{"formula": "PbHf15O32", "sg": "P1", "case": "(111) surface", "xc": "DFT (r2SCAN)", "surface energy per unit area [J m-2]": 1.4}
{"formula": "OsHf15O32", "sg": "P1", "case": "(011)-oriented surface", "xc": "DFT (r2SCAN)", "surface energy per unit area [J m-2]": 1.2}
{"formula": "Li4MgSi2", "sg": "R-3m", "case": "(0001) surface", "xc": "r²SCAN+rVV10", "surface energy per unit area [J m-2]": 0.2}
{"formula": "ZrPt8Si4", "sg": "I4/mmm", "case": "(101) surface", "xc": "DFT (r2SCAN)", "remark": "perhaps lowered by a distortion", "surface energy per unit area [J m-2]": 0.9}
{"formula": "Ni2MgGe", "sg": "Pnma", "case": "(001)-oriented surface, NSP calculation", "xc": "DFT (r2SCAN)", "surface energy per unit area [J m-2]": 1.4}
{"formula": "GdSi62P", "sg": "R3m", "case": "(12-32)-oriented surface", "xc": "DFT (r2SCAN)", "remark": "perhaps lowered by a distortion", "surface energy per unit area [J m-2]": 1.4}
{"formula": "TaSnS4", "sg": "P3m1", "case": "(11-20)-oriented surface", "xc": "DFT (r2SCAN)", "surface energy per unit area [J m-2]": 0.6}
{"formula": "Pt4YB", "sg": "P6/mmm", "case": "(10-10)-oriented surface", "xc": "DFT (r2SCAN)", "surface energy per unit area [J m-2]": 1.6}
{"formula": "Cu27Se16", "sg": "Pmm2", "case": "(100)-oriented surface", "xc": "DFT (r2SCAN)", "surface energy per unit area [J m-2]": 0.4}
{"formula": "PtPd2Ti2", "sg": "Cmcm", "case": "(001)-oriented surface", "xc": "DFT (r2SCAN)", "surface energy per unit area [J m-2]": 1.7}
{"formula": "TcY7Si8O28", "sg": "P1", "case": "(001)-oriented surface", "xc": "DFT (r2SCAN)", "surface energy per unit area [J m-2]": 1.0}
{"formula": "Al4MgAs4Te", "sg": "Cmc21", "case": "(310)-oriented surface", "xc": "r²SCAN+rVV10", "surface energy per unit area [J m-2]": 0.8}
{"formula": "GaBeHgCuTe4", "sg": "I-4", "case": "(100)-oriented surface", "xc": "r²SCAN+rVV10", "surface energy per unit area [J m-2]": 0.6}
{"formula": "W2HfN4", "sg": "Pnnm", "case": "(110)-oriented surface", "xc": "DFT (r2SCAN)", "surface energy per unit area [J m-2]": 2.5}
{"formula": "IrGd5Sb4", "sg": "I4/m", "case": "(001)-oriented surface", "xc": "r²SCAN+rVV10", "surface energy per unit area [J m-2]": 0.7}
{"formula": "BiPtBa", "sg": "F-43m", "case": "(110)-oriented surface", "xc": "r²SCAN+rVV10", "surface energy per unit area [J m-2]": 0.2}
{"formula": "ZnCo3N", "sg": "Pm-3m", "case": "(111)-oriented surface", "xc": "DFT (r2SCAN)", "surface energy per unit area [J m-2]": 1.8}
{"formula": "Hf2Sc7NaN10", "sg": "R3m", "case": "(0001)-oriented surface", "xc": "DFT (LDA)", "surface energy per unit area [J m-2]": 1.2}
{"formula": "dihafnium nitride", "sg": "I41/amd", "case": "(001)-oriented surface", "xc": "DFT (r2SCAN)", "surface energy per unit area [J m-2]": 1.9}
{"formula": "MnFe3Ga", "sg": "P21/m", "case": "(112) surface", "xc": "DFT (r2SCAN)", "surface energy per unit area [J m-2]": 2.0}
{"formula": "K2Ge2SiO7", "sg": "P-421m", "case": "(001) surface", "xc": "r²SCAN+rVV10", "surface energy per unit area [J m-2]": 0.6}
{"formula": "Pd21IrGe8Te6", "sg": "Cm", "case": "(001)-oriented surface", "xc": "DFT (r2SCAN)", "surface energy per unit area [J m-2]": 0.5}
{"formula": "Al14P8Te9", "sg": "P21", "case": "(001)-oriented surface", "xc": "DFT (r2SCAN)", "surface energy per unit area [J m-2]": 0.4}
{"formula": "PtY2Si6", "sg": "Cmce", "case": "(010)-oriented surface", "xc": "DFT (r2SCAN)", "surface energy per unit area [J m-2]": 1.5}